Computed values

CaZrSeO6 (space group P312), +1.6% biaxial strain in the (11-20) plane, other dimensions held by PET-OMAD-S+D3(BJ) (machine-learned potential) → strain energy per atom 4.471 meV/atom, average in-plane normal stress (+ tensile, − compressive) 3.430 GPa
Pt₄Ru₄Mo₄W₃Ta (space group Immm, #71), biaxially strained by -1.5% in the (001) plane by PET-OMat-S (machine-learned potential) → strain energy per atom 10.25 meV/atom, average in-plane normal stress (+ tensile, − compressive) -7.356 GPa